DFT results

Task: estimate the GGA-PBEsol result for HfSi$_5$N$_8$ (space group Pm) ((001) biaxial strain, ε = +1.2%) (remark: doubtful).
Answer: mean electron mass 0.79 m_e

Q: What does DFT-LDA give for ordered In$_{0.5}$Ga$_{1.5}$O$_3$ (space group R3) ((0001) biaxial strain, ε = -1.5%)?
A: The mean electron mass is 0.23 m_e.

Task: estimate the PBE+U result for Sr2TiGeO6 (space group Fm-3m).
Answer: mean electron mass 0.49 m_e

Task: estimate the PBE+D4 result for a sheet of InS.
Answer: mean electron mass 0.24 m_e